The (11-20) face of ZnHg2S2Se in #156 (film thickness 6.2 Å) was studied in GGA-PBE, where its electron affinity (EA) equals 4.52 eV.